Computed values

We ran DFT (r2SCAN) on CsZn₄Fe₅S₁₂ (space group P1, No. 1) and found that its maximum local moment m_max is 3.48 Bohr magnetons, its magnetization is 0.00 T and its FM stabilisation energy against the most favourable competing order is -421 meV per magnetic atom.
We ran r2SCAN+U+rVV10 on CoInF7 (space group Pnma) (remark: the magnetic order is undecided) and found that its maximum local moment m_max is 0.83 Bohr magnetons, its magnetization is 0.00 T and its FM stabilisation energy against the most favourable competing order is 0.0 meV per magnetic atom.
When V₃NiSb₅ (space group Fmmm, No. 69) is calculated with r2SCAN+rVV10, the maximum local moment m_max is 1.97 Bohr magnetons, the magnetization is 0.00 T, the absolute DOS spin polarization at EF is 0.00 % and the FM stabilisation energy against the most favourable competing order is -194 meV per magnetic atom.
We ran HSE06+D3 on BiCo₂GaO₅ (space group P2₁/c, No. 14) and found that its maximum local moment m_max is 2.52 Bohr magnetons, its magnetization is 0.00 T and its FM stabilisation energy against the most favourable competing order is -13 meV per magnetic atom.
When V2AgAl (space group P4/mmm) is calculated with DFT (r2SCAN), the maximum local moment m_max is 1.47 Bohr magnetons, the magnetization is 0.00 T and the absolute DOS spin polarization at EF is 0.00 %.
When NbSeF2 (space group P-1) is calculated with r2SCAN+rVV10, the maximum local moment m_max is 0.57 Bohr magnetons, the magnetization is 0.00 T, the absolute DOS spin polarization at EF is 0.00 % and the FM stabilisation energy against the most favourable competing order is -10 meV per magnetic atom.
When Cu₃Te₄Cl₄ (space group Cmce, No. 64) is calculated with optB86b-vdW, the maximum local moment m_max is 0.37 Bohr magnetons, the magnetization is 0.00 T and the FM stabilisation energy against the most favourable competing order is -13 meV per magnetic atom.
When Ti₂Mn₃Si (space group R-3m, No. 166) is calculated with DFT (r2SCAN), the maximum local moment m_max is 2.38 Bohr magnetons, the magnetization is 0.17 T and the absolute DOS spin polarization at EF is 4 %.
We ran r2SCAN+U on LiAlMo4O8 (space group Pmc21) and found that its maximum local moment m_max is 1.74 Bohr magnetons, its magnetization is 0.00 T and its FM stabilisation energy against the most favourable competing order is -84 meV per magnetic atom.
We ran DFT (r2SCAN) on Mn₂NiPtSi₂ (space group Pmc2₁, No. 26) and found that its maximum local moment m_max is 3.50 Bohr magnetons, its magnetization is 0.94 T, its absolute DOS spin polarization at EF is 45 % and its FM stabilisation energy against the most favourable competing order is 37 meV per magnetic atom.
When HfFeGa (space group P-62m, No. 189) is calculated with DFT (r2SCAN), the maximum local moment m_max is 2.84 Bohr magnetons, the magnetization is 0.59 T, the absolute DOS spin polarization at EF is 18 % and the FM stabilisation energy against the most favourable competing order is 17.7 meV per magnetic atom.
We ran r2SCAN+U on RbLiFe₂O₄ (space group P2₁, No. 4) and found that its maximum local moment m_max is 3.73 Bohr magnetons, its magnetization is 0.00 T and its FM stabilisation energy against the most favourable competing order is -301 meV per magnetic atom.
When Sr₃VSb₃ (space group Pnma, No. 62) is calculated with DFT (r2SCAN), the maximum local moment m_max is 1.92 Bohr magnetons, the magnetization is 0.00 T and the FM stabilisation energy against the most favourable competing order is -6 meV per magnetic atom.
We ran r2SCAN+U on Ni2NbO5 (space group Pbcn) and found that its maximum local moment m_max is 1.66 Bohr magnetons, its magnetization is 0.00 T and its FM stabilisation energy against the most favourable competing order is -40 meV per magnetic atom.
When AgGa₂ZrO₆ (space group P2₁/m, No. 11) is calculated with DFT (r2SCAN) (remark: the magnetic order is undecided), the maximum local moment m_max is 0.45 Bohr magnetons, the magnetization is 0.10 T, the absolute DOS spin polarization at EF is 100 % and the FM stabilisation energy against the most favourable competing order is 2 meV per magnetic atom.
We ran DFT (r2SCAN) on Y₂Co₂Pd (space group I4/mmm, No. 139) and found that its maximum local moment m_max is 1.77 Bohr magnetons, its magnetization is 0.00 T, its absolute DOS spin polarization at EF is 0.00 % and its FM stabilisation energy against the most favourable competing order is -4 meV per magnetic atom.